crystal  symmetry  case  theory  remark  average DOS within approximately ±0.4 eV of the Fermi level [states/eV per atom]
In3Se4  R-3m  Ca substituting for In (3-fold site), 1 in 12  rVV10  doubtful  0.205
Ga5Zn2Ti5  C2/m, #12  -  HSE06  -  0.386
AlCu2Ni6Ca3  C2/m, #12  neutral V(Cu) defect, 36-atom simulation cell  r²SCAN  -  0.617
Pd5AuIn4  P4/mmm  -  r²SCAN  -  0.315
Cu9Al2Ge  P4/mmm  -  PBEsol  -  0.297
ordered Ag3In0.25Al0.75  P4/mmm, #123  neutral Al(i) defect, 32-atom simulation cell  HSE06  -  0.250
NiCoLaAs2  Cmme, #67  Si(As) defect (4-fold site), substituted fraction x = 1/12  r²SCAN  -  0.600
SrNbO3  I4/mcm  neutral O vacancy (6-fold site), 40-atom cell  PBEsol  -  0.294